Computed values

- Mn solutes at the symmetric Σ11 (332)[11̄0] tilt boundary in fcc Cu, substitutional at Cu site, 3.34 solute atoms/nm²: PBEsol + Landauer transport (remark: the same calculation in r2SCAN missed its lab check on pure metals' clean boundaries; the functionals differ widely on the added resistance; what a magnetic solute adds depends strongly on the functional; may not be converged) AR_↑ 0.415 fΩ m², spin-resolved specific resistance (spin down) 0.708 fΩ m²